Crystal  Space group  Case  Theory  Hole effective mass (harmonic mean over directions) [mₑ]
Al5InN6  Cm  ε_[100] = -0.5%, uniaxial  PBEsol+D3(BJ)  0.857